Computed values

HSE06 predicts that a Hf–S defect pair (Hf_Al–S_N) in aluminum nitride (charge +1, spin 1/2, about Cs symmetry) has a total spin population on the Al atoms of 0.21 electrons, a total spin population on the Hf atoms of 0.51 electrons, a total spin population on the N atoms of 0.20 electrons and a total spin population on the S atoms of 0.08 electrons. DD-PBE0 on HSE06 geometries gives Rh at the Al position (Rh_Al) in α-alumina (charge -1, spin 1/2, about C1 symmetry) a total spin population on the Al atoms of 0.00 electrons, a total spin population on the O atoms of 0.22 electrons and a total spin population on the Rh atoms of 0.78 electrons.